Simulation summary

- polar orthorhombic (Pca21) HfO2 with Sr on 3.12% of the cation sites and compensating vacancies on 1.56% of the O sites, (111) film at +2% biaxial strain, one quasi-random Hf31SrO63 cell, single domain, axis 1 the long one and 3 along the polarization as counted from fluorite: LDA (remark: not checked against measurements) elastic constant C11 347 GPa, elastic constant C22 380 GPa, elastic constant C33 378 GPa, elastic constant C23 122 GPa, elastic constant C13 107 GPa, elastic constant C12 134 GPa
- wurtzite GaN alloyed with Mg and Zr at 16.7% and 16.7% of the cation sites, respectively, single-domain (0001) epitaxial film, 0% biaxial strain, alloy modeled by one Ga32Mg8Zr8N48 SQS: r²SCAN+rVV10 (remark: not checked against measurements) elastic constant C11 282 GPa, elastic constant C12 133 GPa, elastic constant C13 112 GPa, elastic constant C33 245 GPa, elastic constant C44 77 GPa
- In-doped polar orthorhombic ZrO2 (Pca2₁) with In on 6.25% of cation sites and charge-compensating vacancies on 1.56% of O sites, ε_biax = 0%, (001) film, one Zr30In2O63 SQS, monodomain, axes: 1 long, 3 along P (P = 0 in fluorite): PBEsol (remark: not checked against measurements) elastic constant C11 348 GPa, elastic constant C22 365 GPa, elastic constant C33 365 GPa, elastic constant C23 127 GPa, elastic constant C13 113 GPa, elastic constant C12 143 GPa
- Sc-doped polar orthorhombic ZrO2 (Pca2₁) with Sc on 6.25% of cation sites and charge-compensating vacancies on 1.56% of O sites, ε_biax = +1%, (111) film, one Zr30Sc2O63 SQS, monodomain, axes: 1 long, 3 along P (P = 0 in fluorite): r²SCAN+rVV10 (remark: not checked against measurements) elastic constant C11 334 GPa, elastic constant C22 373 GPa, elastic constant C33 377 GPa, elastic constant C23 122 GPa, elastic constant C13 98 GPa, elastic constant C12 129 GPa
- AlN (wurtzite), Lu content 33.3% of cation sites, zero stress, single Al32Lu16N48 SQS, monodomain state: HSE06 (remark: not checked against measurements) elastic constant C11 281 GPa, elastic constant C12 136 GPa, elastic constant C13 126 GPa, elastic constant C33 225 GPa, elastic constant C44 89 GPa
- Al0.67Sc0.33N (wurtzite), Y content 16.7% of cation sites, single-domain (0001) epitaxial film, -2% biaxial strain, alloy modeled by one Al24Sc16Y8N48 SQS: LDA (remark: not checked against measurements) elastic constant C11 261 GPa, elastic constant C12 161 GPa, elastic constant C13 140 GPa, elastic constant C33 181 GPa, elastic constant C44 81 GPa
- wurtzite AlN with Mg on 16.7% of the cation sites and Ti on 16.7% of the cation sites, (0001) film at -2% biaxial strain, one quasi-random Al32Mg8Ti8N48 cell, single domain: PBEsol (remark: not checked against measurements) elastic constant C11 332 GPa, elastic constant C12 155 GPa, elastic constant C13 122 GPa, elastic constant C33 294 GPa, elastic constant C44 82 GPa
- BeO (wurtzite), Mg content 50% of cation sites, zero stress, single Be24Mg24O48 SQS, monodomain state: r2SCAN (remark: not checked against measurements) elastic constant C11 239 GPa, elastic constant C12 113 GPa, elastic constant C13 115 GPa, elastic constant C33 187 GPa, elastic constant C44 92 GPa
- GaN (wurtzite), Dy content 16.7% of cation sites, zero stress, single Ga40Dy8N48 SQS, monodomain state: HSE06 (remark: not checked against measurements) elastic constant C11 292 GPa, elastic constant C12 130 GPa, elastic constant C13 111 GPa, elastic constant C33 287 GPa, elastic constant C44 80 GPa
- wurtzite AlN alloyed with Ca and Ta at 4.17% and 2.08% of the cation sites, respectively, zero stress, single Al45Ca2TaN48 SQS, monodomain state: r²SCAN+rVV10 (remark: not checked against measurements) elastic constant C11 373 GPa, elastic constant C12 138 GPa, elastic constant C13 113 GPa, elastic constant C33 339 GPa, elastic constant C44 112 GPa
- Al0.75Sc0.25N (wurtzite), Ga content 16.7% of cation sites, single-domain (0001) epitaxial film, 0% biaxial strain, alloy modeled by one Al28Sc12Ga8N48 SQS: PBEsol (remark: not checked against measurements) elastic constant C11 306 GPa, elastic constant C12 143 GPa, elastic constant C13 124 GPa, elastic constant C33 239 GPa, elastic constant C44 92 GPa
- polar orthorhombic (Pca21) HfO2 with Y on 12.5% of the cation sites, Ti on 6.25% of the cation sites and compensating vacancies on 3.12% of the O sites, stress-free, one quasi-random Hf26Y4Ti2O62 cell, single domain, axis 1 the long one and 3 along the polarization as counted from fluorite: r2SCAN (remark: not checked against measurements; the polar phase is strongly distorted) elastic constant C11 358 GPa, elastic constant C22 396 GPa, elastic constant C33 401 GPa, elastic constant C23 130 GPa, elastic constant C13 108 GPa, elastic constant C12 141 GPa
- wurtzite-type GaN containing Zr at 18.8% of cation sites and charge-balancing cation vacancies at 6.25% of cation sites, zero stress, single Ga36Zr9N48 SQS, monodomain state: LDA (remark: not checked against measurements) elastic constant C11 267 GPa, elastic constant C12 126 GPa, elastic constant C13 101 GPa, elastic constant C33 292 GPa, elastic constant C44 70 GPa
- ZnO (wurtzite), Mg content 33.3% of cation sites, single-domain (0001) epitaxial film, -3% biaxial strain, alloy modeled by one Zn32Mg16O48 SQS: r²SCAN+rVV10 (remark: not checked against measurements) elastic constant C11 218 GPa, elastic constant C12 136 GPa, elastic constant C13 119 GPa, elastic constant C33 267 GPa, elastic constant C44 33 GPa
- polar Pca2₁ ZrO2 with cation-site Ga and anion-site F fractions of 12.5% and 6.25% respectively, zero stress, single Zr28Ga4O60F4 SQS, single domain, axis 1 ∥ long axis, axis 3 ∥ P (fluorite reference): PBEsol (remark: not checked against measurements) elastic constant C11 287 GPa, elastic constant C22 340 GPa, elastic constant C33 353 GPa, elastic constant C23 123 GPa, elastic constant C13 89 GPa, elastic constant C12 109 GPa
- wurtzite GaN alloyed with Li and Zr at 4.17% and 8.33% of the cation sites, respectively, zero stress, single Ga42Zr4Li2N48 SQS, monodomain state: LDA (remark: not checked against measurements) elastic constant C11 317 GPa, elastic constant C12 133 GPa, elastic constant C13 109 GPa, elastic constant C33 331 GPa, elastic constant C44 83 GPa